Crystal	Space group	System	Theory	Remark	Substitution energy [eV]
Ti₄Si₃Ge	Fmmm, no. 69	Ni-for-Ge substitution, 1 in 4	DFT-r2SCAN	-	-0.50
Y2Ge2Te5	P-3m1	Sn substituting for Ge, 1 in 8	DFT (LDA)	doubtful: it includes the strain energy of another functional's geometry	-0.28